Computed values

Compound	Functional	Shortest bond from adsorbate Al to surface Ru [Å]	Shortest bond from adsorbate H to surface Ru [Å]	Longest Al-H bond length within the adsorbate [Å]
Ru(0001) with adsorbed AlH3	rev-vdW-DF2	2.55	1.69	1.92